{"formula": "amorphous InGaZnO4 of low density (5.53 g/cm³)", "case": "O atom (bonded to 1 Ga and 2 Zn at 1.85 to 1.91 Å), defect-free, quenched sample 8", "xc": "HSE06 on r2SCAN geometries", "remark": "such values missed their lab check; a learned potential made the glass; the sign means little, as η is near 1", "¹⁷O quadrupole coupling constant (C_Q) [MHz]": 5.35}